Computed values

BaAsBS4 (space group C2/m) / DD-RSH-CAM+SOC / computed bandgap: 3.8 eV
AgAuIn4 (space group P4/mmm), on the lattice of NiAuIn4 / HSEsol+SOC / computed bandgap: 0.0 eV
Ag2CdGeSe2Te2 (space group C2) / hybrid DFT (HSE06) / computed bandgap: 0.7 eV
CdCN2 (space group I-42d), (100) biaxial strain, ε = +1.5% / DFT (r2SCAN) / computed bandgap: 2.8 eV
In4N3As (space group P3m1), uniaxial strain ∥ [0001]: -2.4% / DFT (r2SCAN) / computed bandgap: 0.0 eV
KLiTlSb (space group R3m), using the RbLiTlSb cell parameters / DFT (r2SCAN) / computed bandgap: 0.6 eV
SrScAgSe3 (space group Cmcm) / r²SCANh / computed bandgap: 1.8 eV
Ta4InGeN2 (space group P-6m2), using the V4InGeN2 cell parameters / hybrid DFT (HSE06) / computed bandgap: 0.0 eV
B3N2As (space group P3m1) / HISS / computed bandgap: 0.0 eV
V3GaN (space group Cmcm) / DFT (PBEsol) / computed bandgap: 0.0 eV
SrY2Te4 (space group P2/m) / DFT (r2SCAN) / computed bandgap: 1.1 eV
SrZrF6 (space group Cmme) / DFT (r2SCAN) / computed bandgap: 7.2 eV
ordered Mg0.5Hg0.5PbTe2 (space group Pm) / DFT (r2SCAN) / computed bandgap: 0.7 eV
Cs4CuBr3 (space group Cmmm) / DD-r²SCANH / computed bandgap: 4.0 eV
ZnSc4Zr (space group P4/mmm) / TPSS / computed bandgap: 0.0 eV
CaZnPH (space group R-3m) / DD-r²SCANH / computed bandgap: 1.6 eV
V3B4 (space group Immm), +2% strain along [100], no Poisson relaxation / SOGGA11 / computed bandgap: 0.0 eV
AlIn3N2PAs (space group P1), uniaxial strain ∥ [001]: -1% / hybrid DFT (HSE06) / computed bandgap: 0.9 eV
ordered LiNbSe1.5S0.5 (space group P3m1), uniaxial strain ∥ [11-20]: +3% / hybrid DFT (HSE06) / computed bandgap: 1.0 eV
trigonal BaSi2 (space group P-3m1), 4 GPa / DFT (PBEsol) / computed bandgap: 0.0 eV; vs expt.: BaSi2 (orthorhombic BaSi2 type, Pnma) at ambient pressure: band gap = 1.3 eV (300 K, indirect)
In2Al2N3As (space group P-4m2) / hybrid DFT (HSE06) / computed bandgap: 0.0 eV
SrB2PtO6 (space group R-3) / DFT (LDA) / computed bandgap: 2.2 eV
ZrTi2Pt3Si3 (space group P3m1), -1% biaxial strain in the (0001) plane / hybrid DFT (HSE06) / computed bandgap: 1.7 eV
Al4NAs3 (space group Amm2) / HSEsol / computed bandgap: 0.0 eV
AlB4N3P2 (space group R3m), (0001) biaxial strain, ε = -1% / DFT (PBEsol) / computed bandgap: 0.0 eV
TaNi3 (space group Fmmm) / hybrid DFT (HSE06) / computed bandgap: 0.0 eV
ordered HgS0.625Te0.375 (space group P3m1) / hybrid DFT (HSE06) / computed bandgap: 0.0 eV
LiGaTe2 (space group P3m1) / PBEsol+D3(BJ) / computed bandgap: 0.0 eV; vs expt.: LiGaTe2 (chalcopyrite, I-42d): band gap = 2.31 eV
ordered Rb0.2K0.8F (space group C2/m) / DFT (LDA) / computed bandgap: 5.8 eV
ZrTi2Se6 (space group R-3), (0001) biaxial strain, ε = +1.5% / HSE12s / computed bandgap: 0.6 eV
scheelite-type BaWO4 (space group I41/a), [110]–[001] shear strain: +3.6% / PBE0+SOC / computed bandgap: 7.2 eV
Ba3SrO3 (space group R3m) / evGW0@r²SCAN / computed bandgap: 0.7 eV